{"compound": "tetragonal SmRu4Sn6", "space_group": "I-42m, no. 121", "method": "DFT-r2SCAN", "remark": "metallic, and in good metals electrons carry most of the heat", "bulk-to-shear modulus ratio": 2.05, "longitudinal speed of sound [km/s]": 4.87, "vt [km/s]": 2.65, "mean sound speed [km/s]": 2.96, "Debye temperature [K]": 319, "minimum lattice contribution to the thermal conductivity [W m⁻¹ K⁻¹]": 0.74}
{"compound": "monoclinic Sc2V3Si4", "space_group": "P2_1/c, no. 14", "method": "DFT-r2SCAN", "remark": "metallic, and in good metals electrons carry most of the heat", "bulk-to-shear modulus ratio": 1.26, "longitudinal speed of sound [km/s]": 8.04, "vt [km/s]": 5.00, "mean sound speed [km/s]": 5.51, "Debye temperature [K]": 667, "minimum lattice contribution to the thermal conductivity [W m⁻¹ K⁻¹]": 1.7}
{"compound": "hexagonal Zr3Mn3Ge2Si", "space_group": "P-62m, no. 189", "method": "DFT-r2SCAN", "remark": "metallic, and in good metals electrons carry most of the heat", "bulk-to-shear modulus ratio": 1.48, "longitudinal speed of sound [km/s]": 5.91, "vt [km/s]": 3.53, "mean sound speed [km/s]": 3.90, "Debye temperature [K]": 454, "minimum lattice contribution to the thermal conductivity [W m⁻¹ K⁻¹]": 1.1}
{"compound": "monoclinic Y6C3Se2", "space_group": "C2/m, no. 12", "method": "DFT-r2SCAN", "remark": "metallic, and in good metals electrons carry most of the heat", "bulk-to-shear modulus ratio": 1.49, "longitudinal speed of sound [km/s]": 5.66, "vt [km/s]": 3.37, "mean sound speed [km/s]": 3.73, "Debye temperature [K]": 400, "minimum lattice contribution to the thermal conductivity [W m⁻¹ K⁻¹]": 0.89}
{"compound": "monoclinic SrYF5", "space_group": "C2/c, no. 15", "method": "DFT-r2SCAN", "bulk-to-shear modulus ratio": 2.59, "longitudinal speed of sound [km/s]": 5.16, "vt [km/s]": 2.60, "mean sound speed [km/s]": 2.92, "Debye temperature [K]": 364, "minimum lattice contribution to the thermal conductivity [W m⁻¹ K⁻¹]": 1.0}
{"compound": "orthorhombic ErNiGe3", "space_group": "Cmmm, no. 65", "method": "DFT-r2SCAN", "remark": "metallic, and in good metals electrons carry most of the heat", "bulk-to-shear modulus ratio": 1.67, "longitudinal speed of sound [km/s]": 4.84, "vt [km/s]": 2.79, "mean sound speed [km/s]": 3.10, "Debye temperature [K]": 355, "minimum lattice contribution to the thermal conductivity [W m⁻¹ K⁻¹]": 0.86}
{"compound": "cubic TaMnIrGa", "space_group": "F-43m, no. 216", "method": "DFT-r2SCAN", "bulk-to-shear modulus ratio": 2.03, "longitudinal speed of sound [km/s]": 5.37, "vt [km/s]": 2.93, "mean sound speed [km/s]": 3.27, "Debye temperature [K]": 403, "minimum lattice contribution to the thermal conductivity [W m⁻¹ K⁻¹]": 1.1}
{"compound": "PtSc6Se5", "space_group": "C2/m", "method": "DFT-r2SCAN", "remark": "metallic, and in good metals electrons carry most of the heat", "bulk-to-shear modulus ratio": 1.42, "longitudinal speed of sound [km/s]": 4.89, "vt [km/s]": 2.95, "mean sound speed [km/s]": 3.26, "Debye temperature [K]": 353, "minimum lattice contribution to the thermal conductivity [W m⁻¹ K⁻¹]": 0.79}
{"compound": "triclinic zinc pyrosulfate", "space_group": "P-1, no. 2", "method": "DFT-r2SCAN", "bulk-to-shear modulus ratio": 1.57, "longitudinal speed of sound [km/s]": 4.48, "vt [km/s]": 2.63, "mean sound speed [km/s]": 2.91, "Debye temperature [K]": 367, "minimum lattice contribution to the thermal conductivity [W m⁻¹ K⁻¹]": 0.97}
{"compound": "BaAl11", "space_group": "I41/amd", "method": "DFT-r2SCAN", "remark": "metallic, and in good metals electrons carry most of the heat", "bulk-to-shear modulus ratio": 2.29, "longitudinal speed of sound [km/s]": 5.91, "vt [km/s]": 3.11, "mean sound speed [km/s]": 3.47, "Debye temperature [K]": 388, "minimum lattice contribution to the thermal conductivity [W m⁻¹ K⁻¹]": 0.95}
{"compound": "orthorhombic V12AuGa3", "space_group": "Pmmm, no. 47", "method": "DFT-r2SCAN", "remark": "metallic, and in good metals electrons carry most of the heat", "bulk-to-shear modulus ratio": 1.83, "longitudinal speed of sound [km/s]": 5.66, "vt [km/s]": 3.18, "mean sound speed [km/s]": 3.54, "Debye temperature [K]": 437, "minimum lattice contribution to the thermal conductivity [W m⁻¹ K⁻¹]": 1.2}
{"compound": "monoclinic Mo2Sb3", "space_group": "C2/m, no. 12", "method": "DFT-r2SCAN", "remark": "metallic, and in good metals electrons carry most of the heat", "bulk-to-shear modulus ratio": 1.60, "longitudinal speed of sound [km/s]": 4.84, "vt [km/s]": 2.83, "mean sound speed [km/s]": 3.14, "Debye temperature [K]": 337, "minimum lattice contribution to the thermal conductivity [W m⁻¹ K⁻¹]": 0.76}
{"compound": "monoclinic Cu4FeGe2S7", "space_group": "C2, no. 5", "method": "DFT-r2SCAN", "bulk-to-shear modulus ratio": 2.30, "longitudinal speed of sound [km/s]": 5.45, "vt [km/s]": 2.86, "mean sound speed [km/s]": 3.20, "Debye temperature [K]": 361, "minimum lattice contribution to the thermal conductivity [W m⁻¹ K⁻¹]": 0.89}
{"compound": "CsZnVP6O18", "space_group": "P1", "method": "r2SCAN+U", "bulk-to-shear modulus ratio": 1.68, "longitudinal speed of sound [km/s]": 4.99, "vt [km/s]": 2.88, "mean sound speed [km/s]": 3.19, "Debye temperature [K]": 387, "minimum lattice contribution to the thermal conductivity [W m⁻¹ K⁻¹]": 0.99}
{"compound": "monoclinic K2Zn2Si8O19", "space_group": "C2, no. 5", "method": "DFT-r2SCAN", "bulk-to-shear modulus ratio": 1.31, "longitudinal speed of sound [km/s]": 5.87, "vt [km/s]": 3.61, "mean sound speed [km/s]": 3.98, "Debye temperature [K]": 499, "minimum lattice contribution to the thermal conductivity [W m⁻¹ K⁻¹]": 1.3}
{"compound": "triclinic ZnNi9O10", "space_group": "P-1, no. 2", "method": "r2SCAN+U", "bulk-to-shear modulus ratio": 2.03, "longitudinal speed of sound [km/s]": 7.17, "vt [km/s]": 3.91, "mean sound speed [km/s]": 4.36, "Debye temperature [K]": 619, "minimum lattice contribution to the thermal conductivity [W m⁻¹ K⁻¹]": 1.9}
{"compound": "triclinic C10H8ClCuN2S", "space_group": "P-1, no. 2", "method": "r2SCAN+rVV10", "bulk-to-shear modulus ratio": 2.32, "longitudinal speed of sound [km/s]": 3.55, "vt [km/s]": 1.86, "mean sound speed [km/s]": 2.08, "Debye temperature [K]": 279, "minimum lattice contribution to the thermal conductivity [W m⁻¹ K⁻¹]": 0.82}
{"compound": "triclinic SrMn2(PO4)2", "space_group": "P-1, no. 2", "method": "r2SCAN+U", "bulk-to-shear modulus ratio": 2.84, "longitudinal speed of sound [km/s]": 5.75, "vt [km/s]": 2.82, "mean sound speed [km/s]": 3.16, "Debye temperature [K]": 398, "minimum lattice contribution to the thermal conductivity [W m⁻¹ K⁻¹]": 1.1}
{"compound": "V4Fe2N", "space_group": "Fd-3m", "method": "DFT-r2SCAN", "remark": "metallic, and in good metals electrons carry most of the heat", "bulk-to-shear modulus ratio": 1.53, "longitudinal speed of sound [km/s]": 7.40, "vt [km/s]": 4.37, "mean sound speed [km/s]": 4.84, "Debye temperature [K]": 640, "minimum lattice contribution to the thermal conductivity [W m⁻¹ K⁻¹]": 1.8}
{"compound": "SrAgGaF6", "space_group": "P-31c", "method": "DFT-r2SCAN", "bulk-to-shear modulus ratio": 3.03, "longitudinal speed of sound [km/s]": 3.81, "vt [km/s]": 1.82, "mean sound speed [km/s]": 2.05, "Debye temperature [K]": 250, "minimum lattice contribution to the thermal conductivity [W m⁻¹ K⁻¹]": 0.70}
{"compound": "chenite (Pb4Cu(SO4)2(OH)6)", "method": "DFT-r2SCAN", "bulk-to-shear modulus ratio": 2.63, "longitudinal speed of sound [km/s]": 3.34, "vt [km/s]": 1.68, "mean sound speed [km/s]": 1.88, "Debye temperature [K]": 243, "minimum lattice contribution to the thermal conductivity [W m⁻¹ K⁻¹]": 0.70}
{"compound": "monoclinic dimolybdenum phosphide", "space_group": "P2_1/m, no. 11", "method": "DFT-r2SCAN", "remark": "metallic, and in good metals electrons carry most of the heat", "bulk-to-shear modulus ratio": 1.85, "longitudinal speed of sound [km/s]": 7.12, "vt [km/s]": 3.99, "mean sound speed [km/s]": 4.44, "Debye temperature [K]": 538, "minimum lattice contribution to the thermal conductivity [W m⁻¹ K⁻¹]": 1.4}
{"compound": "TiNb4V", "space_group": "P-1", "method": "DFT-r2SCAN", "remark": "metallic, and in good metals electrons carry most of the heat", "bulk-to-shear modulus ratio": 4.98, "longitudinal speed of sound [km/s]": 4.74, "vt [km/s]": 1.89, "mean sound speed [km/s]": 2.14, "Debye temperature [K]": 246, "minimum lattice contribution to the thermal conductivity [W m⁻¹ K⁻¹]": 0.71}
{"compound": "monoclinic VRh2Pt4", "space_group": "C2/m, no. 12", "method": "DFT-r2SCAN", "remark": "metallic, and in good metals electrons carry most of the heat", "bulk-to-shear modulus ratio": 2.25, "longitudinal speed of sound [km/s]": 4.91, "vt [km/s]": 2.59, "mean sound speed [km/s]": 2.90, "Debye temperature [K]": 354, "minimum lattice contribution to the thermal conductivity [W m⁻¹ K⁻¹]": 0.95}
{"compound": "MgNiCu2", "space_group": "P4/mmm", "method": "DFT-r2SCAN", "remark": "metallic, and in good metals electrons carry most of the heat", "bulk-to-shear modulus ratio": 2.02, "longitudinal speed of sound [km/s]": 5.48, "vt [km/s]": 3.00, "mean sound speed [km/s]": 3.34, "Debye temperature [K]": 430, "minimum lattice contribution to the thermal conductivity [W m⁻¹ K⁻¹]": 1.2}
{"compound": "BaSr2In2", "space_group": "P4/mbm", "method": "DFT-r2SCAN", "remark": "metallic, and in good metals electrons carry most of the heat", "bulk-to-shear modulus ratio": 2.40, "longitudinal speed of sound [km/s]": 2.81, "vt [km/s]": 1.45, "mean sound speed [km/s]": 1.63, "Debye temperature [K]": 141, "minimum lattice contribution to the thermal conductivity [W m⁻¹ K⁻¹]": 0.27}
{"compound": "orthorhombic Nb2PtAu2", "space_group": "Immm, no. 71", "method": "DFT-r2SCAN", "remark": "metallic, and in good metals electrons carry most of the heat", "bulk-to-shear modulus ratio": 2.72, "longitudinal speed of sound [km/s]": 4.47, "vt [km/s]": 2.22, "mean sound speed [km/s]": 2.49, "Debye temperature [K]": 290, "minimum lattice contribution to the thermal conductivity [W m⁻¹ K⁻¹]": 0.75}
{"compound": "monoclinic Ba2In3Ge2", "space_group": "C2/m, no. 12", "method": "DFT-r2SCAN", "remark": "metallic, and in good metals electrons carry most of the heat", "bulk-to-shear modulus ratio": 1.98, "longitudinal speed of sound [km/s]": 3.05, "vt [km/s]": 1.68, "mean sound speed [km/s]": 1.87, "Debye temperature [K]": 180, "minimum lattice contribution to the thermal conductivity [W m⁻¹ K⁻¹]": 0.37}
{"compound": "tetragonal CaCoP", "space_group": "P4/nmm, no. 129", "method": "r2SCAN+rVV10", "remark": "metallic, and in good metals electrons carry most of the heat", "bulk-to-shear modulus ratio": 1.11, "longitudinal speed of sound [km/s]": 4.79, "vt [km/s]": 3.07, "mean sound speed [km/s]": 3.37, "Debye temperature [K]": 378, "minimum lattice contribution to the thermal conductivity [W m⁻¹ K⁻¹]": 0.86}
{"compound": "LaPtAl6", "space_group": "P4/mmm", "method": "DFT-r2SCAN", "remark": "metallic, and in good metals electrons carry most of the heat", "bulk-to-shear modulus ratio": 1.68, "longitudinal speed of sound [km/s]": 5.71, "vt [km/s]": 3.29, "mean sound speed [km/s]": 3.65, "Debye temperature [K]": 404, "minimum lattice contribution to the thermal conductivity [W m⁻¹ K⁻¹]": 0.94}
{"compound": "rhombohedral PbBi6PtI12", "space_group": "R-3, no. 148", "method": "r2SCAN+rVV10", "bulk-to-shear modulus ratio": 1.92, "longitudinal speed of sound [km/s]": 1.92, "vt [km/s]": 1.06, "mean sound speed [km/s]": 1.18, "Debye temperature [K]": 103, "minimum lattice contribution to the thermal conductivity [W m⁻¹ K⁻¹]": 0.19}
{"compound": "triclinic Mo2O2(PO4)(P2O7)", "space_group": "P-1, no. 2", "method": "r2SCAN+U", "bulk-to-shear modulus ratio": 1.64, "longitudinal speed of sound [km/s]": 4.99, "vt [km/s]": 2.89, "mean sound speed [km/s]": 3.21, "Debye temperature [K]": 392, "minimum lattice contribution to the thermal conductivity [W m⁻¹ K⁻¹]": 1.0}